Simulation summary

compound	case	functional	remark	result
pyridine adsorbed on dried amorphous SiO2, with strained, exposed Si and 1.4 free OH per nm²	associative (non-dissociative) adsorption at 0.69 nm⁻²	r2SCAN+rVV10	one small patch, and a learned potential made the glass; the surface is metastable, as it has a lower form	net Bader charge on the adsorbate 0.07 e; vacuum level shift on adsorption -1.39 eV
CH3C(CH3)NCCH2 adsorbed on Si-terminated NiSi2(111)	-	rev-vdW-DF2	-	net Bader charge on the adsorbate -1.50 e; work function change on adsorption (one adsorbate per 1.15 nm²) -1.28 eV; highest harmonic wavenumber of the adsorbate 3035 cm-1
atomic H adsorbed on Ni/Si-terminated NiSi(111) precovered with 10.4 O per nm²	1.16 nm² cell	rev-vdW-DF2	the surface itself rearranges; the layer rearranges into a lower form than its reference; the layer has a lower arrangement that the search missed; the search may have missed a lower arrangement of the layer; may include a further rebuilding of the surface	net Bader charge on the adsorbate -0.49 e; work function change on adsorption 0.06 eV; highest harmonic wavenumber of the adsorbate 1499 cm-1
NH$_{3}$ on m-ZrO$_{2}$($\bar{1}$11) bearing 2.3 singly coordinated OH, 2.3 bridging OH and 2.3 molecular H$_{2}$O per nm²	associative (non-dissociative) adsorption at 0.75 nm⁻²	r2SCAN+rVV10	-	net Bader charge on the adsorbate 0.08 e; vacuum level shift on adsorption -0.44 eV
SiH$_{2}$N(CH$_{3}$)$_{2}$ on δ-Ni$_{2}$Si(100), Ni-terminated, in the b < a < c axis setting	-	rev-vdW-DF2	-	net Bader charge on the adsorbate 0.27 e; work function change on adsorption (one adsorbate per 1.05 nm²) -0.56 eV; highest harmonic wavenumber of the adsorbate 3008 cm-1
neopentane adsorbed on bare Cu(111)	associative (non-dissociative) adsorption at 1.14 nm⁻²	r2SCAN+rVV10	-	net Bader charge on the adsorbate -0.02 e; work function change on adsorption -0.52 eV
CH2C(O)CHC(C)O adsorbed on Ru(0001)	-	rev-vdW-DF2	-	net Bader charge on the adsorbate -1.43 e; work function change on adsorption (one adsorbate per 1.02 nm²) -0.15 eV; highest harmonic wavenumber of the adsorbate 3100 cm-1
AlCl3 adsorbed on fluorinated MgO(111), with 13.1 bridging F per nm²	coverage 1.09 per nm², intact	r2SCAN+rVV10	-	net Bader charge on the adsorbate 0.05 e; vacuum level shift on adsorption 1.16 eV